Computed values

Calculations on PSiTa (space group P4/nmm, No. 129) with rev-vdW-DF2 (remark: without LO-TO splitting) yield a highest phonon wavenumber at q = 0 (without LO–TO splitting) of 445 1/cm.
Calculations on FeInRh2 (space group P4/mmm, No. 123) (at a pressure of 9 GPa) with DFT-PBEsol (remark: without LO-TO splitting) yield a highest phonon wavenumber at q = 0 (without LO–TO splitting) of 243 1/cm.
With LDA+U, we obtain for CdO6SeZr (space group P312, No. 149) (lattice parameters set to CdTiSeO6 values) (remark: without LO-TO splitting) a highest phonon wavenumber at q = 0 (without LO–TO splitting) of 738 1/cm.
Calculations on HfPtS8V2 (space group C2/m, No. 12) with DFT-r2SCAN (remark: without LO-TO splitting) yield a highest phonon wavenumber at q = 0 (without LO–TO splitting) of 357 1/cm.